Simulation summary

Within r2SCAN+rVV10, Cl7 In3 Te1 in Cm, no. 8 is found to have a single-layer thickness (outermost atoms, center to center) of 3.36 Å, a layer strain upon isolation from the bulk of 0.0 %, a bulk layer spacing d of 6.15 Å and a closest atomic contact between neighboring layers of 3.59 Å.
the (001) Ca5 Pd2 surface in C2/c, no. 15 (terminated by CaPd over Ca) was studied in r2SCAN meta-GGA, where its workfunction equals 2.94 eV.
A neutral O vacancy defect (Vac_O) in Ag1 Al1 O2 in P6₃/mmc, no. 194 (O-rich conditions) was studied in r2SCAN meta-GGA, where its energy of formation with atoms fixed at their unrelaxed positions equals 5.81 eV and its change in total magnetic moment equals 0.0 μB.
A N dopant on a S site (N_S) in Ga1 S1 in R-3m, no. 166 (at the allowed chemical potentials that minimize its formation energy) was studied in r2SCAN+rVV10 with HSE06 band edges, where its charge-state 0 formation energy (EF at the VB maximum) equals 2.20 eV and its charge-state -1 formation energy (EF at the VB maximum) equals 2.61 eV.
Within HSE06 hybrid DFT, the (001) Cu2 S1 Se3 Si1 Zn1 surface in Cm, no. 8 (terminated by half a plane of Cu over SeS, from the bulk band edges) is found to have an E_vac − E_CBM of 3.52 eV.
Within HSE06 hybrid DFT, C on O's site in pyrite-type SnO2 in Pa-3 (remark: further charges may be stable) is found to have a (0/+) thermodynamic transition level above the valence band edge of 2.57 eV and a donor ionization energy (0/+) of 0.00 eV.
the (100) Ca2 Ga1 Sc1 Te5 surface in Cmc2₁, no. 36 (terminated by Ca2 Ga1 Sc1 Te5 over Ca2 Ga1 Sc1 Te5) was studied in r2SCAN+rVV10, where its outward displacement of the outermost Ca atoms relative to the slab centre equals -0.38 Å, its outward displacement of the outermost Sc atoms relative to the slab centre equals -0.52 Å and its outward displacement of the outermost Ga atoms relative to the slab centre equals -0.37 Å.
Within r2SCAN meta-GGA, the (001) In1 Na3 O8 P2 surface in C2/m, no. 12 (terminated by half a plane of Na over O) is found to have a surface energy per unit area of 0.61 J/m².